SevenNet-l3i5 (machine-learned potential) gives Cs5AuO2Se in P4/mmm (remark: without LO-TO splitting) a highest Γ-point phonon frequency of 534 cm⁻¹.

HSE06 gives V2GaC MAX phase (+3% biaxial strain in (0001), no Poisson relaxation) a frequency of the lowest Γ-point optical mode (negative values denote imaginary frequencies) of 93.69 cm⁻¹.

PBEsol predicts that LaCuAl5 in P4/mmm has a volume of 18.8 Å³/atom.

HSE06 predicts that rhombohedral Bi in R-3m has a density of electronic states g(E) within roughly 0.2 eV on either side of the Fermi level of 0.052 states/eV per atom.

RPA@r2SCAN gives Al2B4AsP3Sb2 in Cm a mixing enthalpy with respect to P3m1 AlB2P2Sb and P3m1 AlB2As2Sb of -26.95 meV atom⁻¹.

PBEsol predicts that InNi2Sn in P4/mmm (remark: without LO-TO splitting) has a highest Γ-point phonon frequency of 196 cm⁻¹.

PBEsol predicts that ZrPtNiCu in Pmmm has a density of electronic states g(E) within roughly 0.2 eV on either side of the Fermi level of 0.869 states/eV per atom, an average vF of 2.789 10⁵ m/s, a G_VRH of 49.23 GPa, a VRH Young's modulus of 135.9 GPa, an intraband plasma frequency ωp (isotropic average) of 4.244 eV and a directionally averaged resistivity–mean free path product of 10.44 10⁻¹⁶ Ω m².

LDA gives InTi2C in R3m (on the lattice of MgTi2C) a density of electronic states g(E) within roughly 0.2 eV on either side of the Fermi level of 0.378 states/eV per atom and an average vF of 3.724 10⁵ m/s.

r²SCAN predicts that AgAuAl2O4 in P-6m2 (at 10 GPa) has a theoretical band-gap energy of 0.86 eV.

MACE-MPA-0 (machine-learned potential) gives Cu3O in P6322 (remark: without LO-TO splitting) a highest Γ-point phonon frequency of 340 cm⁻¹.

AM05 gives wurtzite CdS in P63mc (+2% uniaxial strain along [0001], other dimensions held) (remark: doubtful) a mean high-frequency relative permittivity of 6.142 and a long-wavelength refractive index n∞ averaged over polarisation directions of 2.478. Experimentally, unstrained CdS (P63mc) has an electronic permittivity of 5.3 and a refractive index of 2.34 (single crystal, typical approximate value).

r²SCAN predicts that PtSi4C4Sn in P3m1 (under biaxial strain of +1% in the (11-20) plane) has a frequency of the lowest Γ-point optical mode (negative values denote imaginary frequencies) of 54.48 cm⁻¹.

optB88-vdW predicts that HfZr3CN3 in P3m1 has a volume of 12.4 Å³/atom.

r2SCAN+D3(BJ)-ATM+SOC gives PtRh3 in Cmmm a volume of 14.0 Å³/atom.

SCAN predicts that Ru4Al3Sn in Im-3m (remark: doubtful: it includes the strain energy of another functional's geometry) has an enthalpy of formation of -0.62 eV per atom.

PBEsol gives BeCdO2 in I-42d (at 3 GPa) a frequency of the lowest Γ-point optical mode (negative values denote imaginary frequencies) of 119.5 cm⁻¹, an average κL at 300 K of 9.091 W m⁻¹ K⁻¹, a phonon thermal conductivity κph in the plane normal to c at 300 K of 9.398 W m⁻¹ K⁻¹, a lattice thermal conductivity in the c direction at 300 K of 8.477 W m⁻¹ K⁻¹ and an isotropic average of the lattice thermal conductivity tensor at 300 K in the absence of isotopic disorder of 9.333 W m⁻¹ K⁻¹.

mBJ predicts that BeCd2O3 in Imm2 (under biaxial strain of -1.6% in the (001) plane) has a theoretical band-gap energy of 2.18 eV.

MS2 predicts that SnGe4C in I-4m2 (under biaxial strain of -0.75% in the (001) plane) (remark: doubtful: the average over energy may be far from the value at the Fermi level itself, and can even change the other way) has a density of electronic states g(E) within roughly 0.2 eV on either side of the Fermi level of 0.186 states/eV per atom.

PBEsol predicts that Hf2CoN in Cmcm (-1.6% axial strain in the [010] direction) has a frequency of the lowest Γ-point optical mode (negative values denote imaginary frequencies) of 56.29 cm⁻¹.

r²SCAN gives TaNbAs2 in Imm2 (remark: without LO-TO splitting) a highest Γ-point phonon frequency of 266 cm⁻¹.

HSE06 predicts that Y3AgAuIn in I4/mmm has a density of electronic states g(E) within roughly 0.4 eV on either side of the Fermi level of 0.509 states/eV per atom, a highest Gamma-point phonon wavenumber of the calculated cell of 174.1 cm⁻¹ and a mixing enthalpy with respect to P4/mmm Y3Ag2In and P4/mmm Y3Au2In of -3.700 meV atom⁻¹.

rev-vdW-DF2 gives rutile vanadium dioxide in P42/mnm (+1.5% biaxial strain in (110), no Poisson relaxation) a density of electronic states g(E) within roughly 0.2 eV on either side of the Fermi level of 0.567 states/eV per atom, a spin polarisation near the Fermi level of 96.00 % and a maximum site-projected spin moment of 1.066 μ_B.

HISS gives Ru2Ni in I4/mmm a volume of 12.3 Å³/atom.

HSEsol predicts that L21 TaNi2Ga has a density of electronic states g(E) within roughly 0.2 eV on either side of the Fermi level of 0.333 states/eV per atom and an average vF of 5.357 10⁵ m/s.